{"compound": "ScMg3Pt12", "space_group": "P4/mmm", "method": "r2SCAN meta-GGA", "mean net atomic charge of Sc from Bader analysis [e]": 1.71, "mean net atomic charge of Mg from Bader analysis [e]": 1.66, "mean net atomic charge of Pt from Bader analysis [e]": -0.56}